First-principles data

compound	symmetry	method	result
KCuPuSeS2	#11	r2SCAN+rVV10	m(Cu) -0.07 μ_B; m(Pu) 4.21 μ_B; m(Se) -0.07 μ_B
FeCo5Ni12	#65	r2SCAN	m(Fe) 3.05 μ_B
Sr3VBr8	#21	r2SCAN+U+rVV10	m(V) 2.60 μ_B
Sc13Ag2	P-1	r2SCAN	m(Ag) 0.04 μ_B
Sr12Pd6Bi	#204	r2SCAN	m(Pd) 0.04 μ_B
SrNiUS4	#11	r2SCAN	m(Ni) -0.59 μ_B; m(U) 1.83 μ_B
ScZrAu2Zn2	#164	r2SCAN	m(Sc) 0.20 μ_B; m(Zr) 0.35 μ_B
Cu3BrCl3	#176	r2SCAN+U+rVV10	m(Cu) 0.06 μ_B
WFe4Pd	F-43m	r2SCAN	m(W) -1.08 μ_B; m(Fe) 2.51 μ_B; m(Pd) 0.11 μ_B
FeRuRhSn	F-43m	r2SCAN	m(Fe) 3.40 μ_B; m(Ru) 0.85 μ_B; m(Rh) 0.52 μ_B
La3CuGe2	#62	r2SCAN	m(Cu) 0.04 μ_B
WNiIr2	#47	r2SCAN	m(W) -0.03 μ_B; m(Ni) 0.37 μ_B; m(Ir) 0.07 μ_B
Cs2NpSe4	#139	r2SCAN+rVV10	m(Np) 2.20 μ_B
TiV3Fe4	P4/mmm	r2SCAN	m(Ti) -0.80 μ_B
La2CdRhO6	#14	r2SCAN	m(Rh) 0.54 μ_B
Ca2RhPuO6	#14	r2SCAN+U	m(Rh) -0.07 μ_B; m(Pu) 2.90 μ_B
U2O2Cl4F	#65	r2SCAN+U	m(Cl) 0.00 μ_B
BaMnSe3	#11	r2SCAN+rVV10	m(Mn) 3.29 μ_B
Y5In2Sn	#140	r2SCAN	m(Sn) -0.04 μ_B
CsAgPuBr5	#15	r2SCAN+rVV10	m(Pu) 4.81 μ_B
In2CrPuO8	#65	r2SCAN+U	m(Cr) 1.73 μ_B; m(Pu) 2.35 μ_B
Pu3Cl3F5	#189	r2SCAN	m(Pu) 4.70 μ_B
MnTa3S6	#182	r2SCAN	m(Mn) 4.15 μ_B
TaRuRhAl	#216	r2SCAN	m(Ta) 0.05 μ_B; m(Ru) 0.30 μ_B; m(Rh) 0.36 μ_B